Simulation summary

1. aluminum nitride, Be_Al–Ti_Al, charge -1, spin 1/2, about Cs symmetry, nucleus: Ti with 5 N at 1.91 to 2.74 Å, part of the defect and with the most spin: PBEsol on HSE06 geometries integrated spin magnetization in the atom's Voronoi volume 0.788 electrons
2. short-circuited TaN(111)/HfO2(001)/TaN(111) capacitor with a polar Pca2_1 film and N-terminated electrodes, monodomain film of 8 cation layers, rocksalt TaN electrodes strained to the film lattice, sharp interfaces, P relative to cubic fluorite: r2SCAN+rVV10 (remark: not checked against measurements; an electrode reconstructed) out-of-plane electric field Ez inside the film (negative if antiparallel to P) 11.7 MV/cm
3. low-cristobalite SiO2(101) carrying 4.9 single (Q³) SiOH groups per 100 Å², reaction O-AlMeCl* + H2 → O-AlHCl* + CH4 (co-reactant's ligand exchange; following O-H* + AlMe2Cl → O-AlMeCl* + CH4; the grafted Al is bonded to one O and one OH of the surface), periodic cell with a 1.63 nm² cross section: r2SCAN+rVV10 zero-point vibrational energy (ZPVE) correction to the barrier from the adsorbed state 0.08 eV, zero-point energy correction to the transition-state energy relative to the separated reactants 0.13 eV, ZPE(adsorbed pre-reaction complex) − ZPE(separated reactants) 0.05 eV, ZPE contribution to ΔE_rxn (separated products relative to separated reactants) 0.18 eV
4. H/Ge(001)-(2×1), reaction BCl3(g) + H* → BCl2* + HCl(g) (exchange with a surface group; the two bonds swap partners) at a surface Sn atom next to Ge, 2.56 nm² slab cell: RPBE//r2SCAN+rVV10 (remark: not checked against measurements) forward reaction barrier from the adsorbed state 1.23 eV, relative energy of the transition state (zero = separated reactants) 1.58 eV, Ea,rev (from adsorbed products) 0.60 eV, Ea,overall incl. desorption (largest energy increase from any state to a later one) 1.58 eV
5. pristine Ir(111), N atom (in NH; bonded to H, and to 3 Ir of the surface) of the adsorbed product of the step NH2* → NH* + H* (earlier: NH2 is adsorbed alone), coverage 0.98 × 10¹⁴ cm⁻²: r2SCAN ΔSCF on r2SCAN+rVV10 geometries (remark: the product may have lower forms) N 1s core-level binding energy (CLBE, Fermi-level reference, aligned to one measured peak) 398.13 eV
6. O2 adsorbed on bare TiC(100), coverage 0.82 per nm², reacted: split into 2 × O (on C and Ti), 1 O-O bond opened: vdW-DF2 (remark: the same calculation in r2SCAN+rVV10 missed its lab check; other products may be lower) reaction energy for chemisorption from the gas, with reaction at the surface (negative = exothermic) -4.99 eV
7. a free-standing (110) film of 6 cation layers cut from rutile (P42/mnm) TiO2, 2×1 cell, bare, doped with 1 Sr for Ti and 1 O vacancy per 38 Å² cell, dopants in the outermost cation layer: one-shot HSE06 on r2SCAN+rVV10 orbitals and geometries (remark: not checked against measurements; one-shot gaps come out too wide in this compound; the k-mesh can miss a band edge) electron affinity of the surface near the dopants 3.32 eV, surface electron affinity on the side of the slab furthest from the dopant atoms 4.47 eV, theoretical band gap Eg (counting any surface states) 3.9 eV
8. RhCl(CO)2 on Rh(211) with 7.5 preadsorbed NH per nm², simulation cell of 1.07 nm² in the surface plane: rev-vdW-DF2 (remark: this method missed its lab check on clean surfaces; the layer rearranges into a higher form than its reference, and a lower one may exist; an adsorbed state may be short-lived; it may split as it lands) adsorption energy relative to that on the clean surface (positive = destabilized) 1.28 eV
9. bare Ru(0001) surface, band of the rock of CH2 bonded to O and Ru (mixed with the twist of CH2 bonded to O and Ru; one mode per cell) at the reacting site after the step OMe* → H2C=O* + H* (earlier: OMe is adsorbed alone), lateral cell size 1.0 nm²: PBEsol (remark: such values missed their lab check in r2SCAN+rVV10; the product may have lower forms) ν̃_harm 600 cm^-1
10. clean InSb (110), neutral S atom on Sb's site, 1.80 nm² slab cell: RPBE//r2SCAN+rVV10 (remark: r2SCAN+rVV10 missed its lab check) energy change on moving the atom from the sixth layer to the top layer -0.41 eV, energy change on moving the atom from the sixth layer to the second layer -0.16 eV, E(layer 3) − E(layer 6) 0.06 eV, E_seg(6→4), negative = favourable -0.05 eV
11. Al(CH2CHCH2)I* → AlI* + CH2CHCH2* on Al-terminated Ni2Al3(10-11): r2SCAN+rVV10//rev-vdW-DF2 (remark: this method puts whole depositions too far uphill) reaction energy E_rxn, non-interacting separate adsorbates -0.18 eV
12. Si(100)-(2×1) surface made up of H–Si–Si–OH dimers with all OH groups on one side of the row, band of the skeletal bend at Mo bonded to four O (mixed with the motion of the slab's own bonds; one mode per cell) at the reacting site after the step O-H* + O-MoO2Cl* → (O)2MoO2* + HCl (earlier: MoO2Cl2 binds at O-H and loses Cl as HCl), lateral cell size 1.2 nm²: r2SCAN+rVV10 (remark: not checked against measurements; the product may have lower forms; less sure, as it couples to atoms that were held) IR intensity per cell with the field normal to the surface 0.0 km/mol
13. a shorted capacitor of polar (Pca21) Hf0.5Zr0.5O2 (001) between Ta-ended TaN(111) electrodes, 8 cation planes thick, ordered alloy, rock-salt TaN strained to fit the film, abrupt single-domain model, polarization counted from cubic fluorite, with 1/2 F added for each outermost cation at its top interface, at the bottom electrode: RPBE on r2SCAN+rVV10 geometries (remark: the same calculation in r2SCAN+rVV10 missed its lab check; an electrode reconstructed; includes any change in the interface's bonding) change in electron barrier height on polarisation reversal (pointing away from the electrode minus towards it) -0.74 eV
14. Ti substituting for Al at the coincidence interface of RuAl(110) with Si-terminated 3C-SiC(111), most stable site, one solute atom per 1.64 nm², matched at 13:20 surface cells, rotated by 16.1°, SiC strained by 0.8% and -1.3%: r²SCAN (remark: an idealized interface, with no sites tried inside the SiC; the host has moments that may be an artifact) shortest Ti-Ru distance from the solute 2.57 Å, shortest Ti-Al distance from the solute 2.91 Å, net atomic charge of the Ti solute (Bader) 1.49 e, Voronoi polyhedral volume of the Ti solute atom 14.3 Å³
15. monoclinic ZrO2 [P21/c], N on O's site next to Ti on Zr's site, in its lowest form at each charge: HSE06 (remark: the supercell may bias an open shell's anisotropy; not checked against measurements) minimum principal component of the elastic dipole tensor, charge state +2, Fermi level at the valence band maximum (positive for expansion) -7.1 eV, second-largest principal value of the elastic dipole tensor Pij at q = +2 with the Fermi level at the valence band edge (positive sign for expansion) -5.3 eV, largest principal value of the elastic dipole tensor in charge state +2 with the Fermi level at the VBM (positive for lattice expansion) 1.6 eV
16. the third transition state in the aqueous cleavage of the Si-F bond of Si(OH)3-F by acid hydrolysis with H3O⁺, 6 further explicit waters, etchant at 1 mol/L, associative path; at this point: Si-F breaks and 2 H transfers: B3LYP-D4/C-PCM Si–F distance to the leaving group 2.162 Å, magnitude of the imaginary wavenumber 179 cm^-1
17. β-gallium oxide [C2/m, #12], Co_Ga center, Ga site, CN = 6 (O), d_avg = 2.00 Å, M = 0 μB (q = 0), 1 μB (q = -1), metastable at q = -1: HISS (remark: the spin is unsure; a lower electronic state was found; the host also self-traps holes; such values missed their lab check) free-to-bound emission linewidth at 0 K (hole capture in charge state -1) 0.66 eV
18. single Cs atom on a suspended 1T-PtSe2 monolayer containing a single Pt vacancy: rev-vdW-DF2 on r2SCAN+rVV10 geometries (remark: the same calculation in r2SCAN+rVV10 missed its lab check) energy at the top of the pass-through barrier, relative to the atom far from the sheet -0.40 eV, energy relative to an adatom on the pristine sheet at the transition state for passing through 1.55 eV
19. Ru_Al substitutional defect at the Σ9 (221)[1-10] symmetric tilt GB in NiAl (CsCl type), 1 solute atom per 0.74 nm²: PBEsol (remark: not checked against measurements) E_seg,min (from a substitutional site in bulk NiAl, negative if bound) -0.80 eV
20. the gas-phase dissociation BMe2(Me-amd) → BMe2 + Me-amd, Me-amd: N,N'-dimethylacetamidinato: r2SCAN-D4//ωB97X-D3(BJ) (remark: not checked against measurements) BDE(0 K) 4.76 eV
21. a Ge dangling bond (backed by three Ge) near the interface of Al2O3 on Ge(001), 0.6 Å into the Ge from interface 2, the lower (001) face of Ge against Al2O3, total charge 0, reaction: Ge-H → bare Ge + H in a nearby bond: HSE06 (remark: one path at one site in one model; not checked against measurements) activation barrier in the forward direction 2.04 eV, activation energy for the reverse reaction, Ea,r 0.74 eV, ΔE_rxn 1.30 eV
22. gaseous IrCp(CO)(N2), name: carbonyl(cyclopentadienyl)(dinitrogen)iridium: binary-encounter-Bethe (BEB) theory on G0W0 levels//ωB97X-D3(BJ) (remark: not checked against measurements) peak total electron-impact ionisation cross-section 25.2 Å², peak position of the electron-impact ionization cross section 76 eV
23. homogeneous gas-phase protolytic reaction between AlH(CH3)2 and CH3SH producing AlH(CH3S)(CH3) and CH4: PW6B95-D3(BJ)//ωB97X-D3(BJ) (remark: the same calculation in ωB97M-V missed its lab check on activation energies) enthalpy of the singlet transition state relative to the separated reactants at 298 K 7.9 kJ mol⁻¹
24. Ge-Ge bond oxidation of Ge(OH)3-GeH3 (germanium cluster model) by peracetic acid with HF in aqueous solution, 3 additional explicit solvent waters, etchant standard state 1 mol/L, etchant pieces together from the start, non-lowest alternative, multistep oxidation: LC-ωPBE-D3(BJ)/SMD//B3LYP-D4 (remark: this method missed its lab check; ωB97M-V's barriers for Ge and SiGe are far above those from measured etch rates) activation free energy at 25 °C (largest rise from the reactants or any earlier minimum) 129.7 kJ mol⁻¹